r2SCAN+rVV10 gives the etch step *MoO + *O → MoO2(g) (the Mo is an adatom, and takes O from the terrace) on O-covered Mo(110) (8.0 O atoms per nm² on the terrace) (1.12 nm² slab cell) (remark: not checked against measurements; the open-shell product is less sure) an E_des of the gaseous product of 4.80 eV and a product desorption energy, starting from its lowest-energy adsorption mode found of 5.33 eV.
r2SCAN+rVV10 gives the ligand transfer F* + Si(CH3)3(NMe2) → NMe2* + SiF(CH3)3, which hands NMe2 to a top In atom (originally bonded to 3 O and 3 F) on In2O3(111) (bixbyite, Ia-3, fluorinated surface, 3.4 F/nm²) (1.78 nm² slab cell) (remark: not checked against measurements; includes a rearrangement after desorption; the product has a lower form) an E_des of the gaseous product of -0.13 eV.
HSE06-D3(BJ)//r2SCAN+rVV10 gives the reaction N-H* + Sn(NMe2)4 → N-Sn(NMe2)3* + HNMe2 (first ligand exchange) on β-Si3N4(0001) terminated with 6.0 NH2 and 6.0 NH groups per nm² (in-plane supercell area 1.50 nm²) (remark: not checked against measurements; includes a rearrangement after desorption) a product desorption energy of -0.50 eV.
ωB97M-V//r2SCAN+rVV10 predicts that the reaction O-SiMe2(NMe2)* + MeOH → O-SiMe2(OMe)* + HNMe2 (co-reactant's ligand exchange; following O-H* + SiMe2(NMe2)2 → O-SiMe2(NMe2)* + HNMe2; the grafted Si is bonded to one O of the surface) on alpha-cristobalite SiO2 (101) surface, single silanol coverage 4.9 /nm² (in-plane supercell area 1.63 nm²) (remark: not checked against measurements; includes a rearrangement after desorption; the by-product is still bonded) has a product desorption energy of -0.60 eV.
HSE06-D3(BJ)//r2SCAN+rVV10 with a ωB97M-V cluster correction gives the etch step (*Si)SiI3 + I(g) → *Si• + SiI4(g) (I• breaking the last Si-Si back bond) on (111) surface of silicon with one H atop every top-layer Si atom (1.15 nm² slab cell) (remark: not checked against measurements; its electronic state is in doubt) an E_des of the gaseous product of 0.71 eV.
HSE06-D3(BJ)//r2SCAN+rVV10 predicts that the ligand transfer F* + Hhfac → hfac* + HF, which hands hfac to a top Zr atom (originally bonded to 5 F and 3 O) on fluorinated (-111) facet of m-ZrO2 carrying 18.0 F per square nanometre (1.33 nm² slab cell) (remark: not checked against measurements; includes a rearrangement after desorption; the starting site has a lower form; the surface is metastable, as it has a lower form) has an E_des of the gaseous product of -0.56 eV.
RPBE//r2SCAN+rVV10 predicts that the reaction H* + H* → H2(g) (recombinative desorption) at facing atoms of two dimer rows (Ge-H and Ge-H) on Si(001)-(2×1) with no spectator adsorbates around the reaction site (in-plane supercell area 2.36 nm²) (remark: not checked against measurements; a bare dimer is flat rather than buckled in some state; a state with two lone dangling bonds may have a lower, spin-polarized form; includes a rearrangement after desorption) has a product desorption energy of -0.90 eV.
HSE06-D3(BJ)//r2SCAN+rVV10 predicts that the etch step *Ti + *OH + HCl(g) → *Ti-Cl + H2O(g) (HCl turning OH into H2O, with its Cl going to Ti; once the site has reacted with 1 HCl) on clean TiO2-terminated (001) surface of tetragonal SrTiO3 (1.21 nm² slab cell) (remark: not checked against measurements; a better way to the gas may need less) has an E_des of the gaseous product of 1.23 eV.
r2SCAN+rVV10 gives the etch step *Hf + *OH + HF(g) → *Hf-F + H2O(g) (HF turning OH into H2O) on hydroxylated monoclinic HfO2(-111), with 2.3 terminal OH, 2.3 bridging OH and 2.3 H2O per nm² (1.31 nm² cell) (remark: not checked against measurements; a better way to the gas may need less) an E_des of the gaseous product of 1.18 eV.
RPBE//r2SCAN+rVV10 gives the etch step *Ga + *AsH2 + HF(g) → *Ga-F + AsH3(g) (HF turning AsH2 into AsH3; once the site has reacted with 1 HF) on GaAs(110), with one OH on each top Ga and one H on each top As (1.35 nm² cell) (remark: not checked against measurements; a surface atom is also pulled from its site; includes a rearrangement after desorption; the surface is metastable, as it has a lower form) an E_des of the gaseous product of -1.08 eV.
r2SCAN+rVV10 gives the etch step *Al + *OH + HBr(g) → *Al-Br + H2O(g) (HBr turning OH into H2O) on hydroxylated α-Al2O3(1-102), with 4.1 terminal OH and 4.1 bridging OH per nm² (1.22 nm² cell) (remark: not checked against measurements; a better way to the gas may need less) an E_des of the gaseous product of 1.60 eV.
RPBE//r2SCAN+rVV10 predicts that the ligand transfer F* + AlCl(CH3)2 → CH3* + AlFCl(CH3), which hands CH3 to a top Ga atom (originally bonded to 3 F and 2 O; already with 1 CH3 in place of as many F) on fluorinated β-Ga2O3(010), with 11.6 F per nm² (1.37 nm² cell) (remark: not checked against measurements; includes a rearrangement after desorption; the ligand ends on another atom; the surface is metastable, as it has a lower form) has an E_des of the gaseous product of -1.70 eV.
HSE06-D3(BJ)//r2SCAN+rVV10 predicts that the reaction GeH3* + H* → GeH2* + H2(g) (elimination from an adsorbed fragment; the group's H leaves with the other site's H) at neighbouring atoms of two dimers in one row (Ge-GeH3 and Ge-H) on hydrogen-passivated (2×1) reconstruction of the germanium (001) surface, outside the reaction site (in-plane supercell area 2.56 nm²) (remark: not checked against measurements; includes a rearrangement after desorption) has a product desorption energy of -1.25 eV.
ωB97M-V//r2SCAN+rVV10 gives the etch step *Ti + *OH + HF(g) → *Ti-F + H2O(g) (HF turning OH into H2O; once the site has reacted with 1 HF) on bare anatase TiO2(101) (1.16 nm² cell) (remark: not checked against measurements; a better way to the gas may need less) an E_des of the gaseous product of 0.82 eV.
RPBE//r2SCAN+rVV10 predicts that the etch step *AlF + *NH + HF(g) + HF(g) → *AlF-F + *NH-H + HF(g) (HF splitting its H-F bond over AlF and NH, with a second HF as the proton's relay) on AlN(10-10) surface with one terminal Al-F bond per top-layer Al and one terminal N-H bond per top-layer N (A_cell = 0.93 nm²) (remark: not checked against measurements; a better way to the gas may need less) has a desorption energy of the gas-phase product of 0.21 eV.
r2SCAN+rVV10 gives the reaction H* + H* → H2(g) (recombinative desorption) at neighbouring atoms of two dimers in one row (Si-H and Si-H) on otherwise clean Si(001)-2×1 with one C atom occupying the closest equivalent top site that is not bonded to the site (in-plane supercell area 2.36 nm²) (remark: not checked against measurements; a bare dimer is flat rather than buckled in some state; a state with two lone dangling bonds may have a lower, spin-polarized form; includes a rearrangement after desorption) a product desorption energy of -0.07 eV.
r2SCAN+rVV10 predicts that the reaction Mg(C5H5)2(g) + H* → MgC5H5* + C5H6(g) (exchange with a surface group; the molecule's C atom bonds to the surface group's H atom, and the rest of the molecule stays on the surface) at a surface N atom on H-passivated Al0.25Ga0.75N(000-1) (three-quarters of the surface atoms H-terminated, A = 1.04 nm² per cell) (remark: not checked against measurements; includes a rearrangement after desorption; one random arrangement of the alloy) has a product desorption energy of -0.35 eV.
r2SCAN+rVV10 predicts that the etch step *RuF3 + *F → RuF4(g) (the Ru is an adatom, and takes F from the terrace) on F-covered Ru(0001) (8.9 F atoms per nm² on the terrace) (1.01 nm² slab cell) (remark: not checked against measurements; the open-shell product is less sure; the path was followed in a higher electronic state) has an E_des of the gaseous product of 3.48 eV.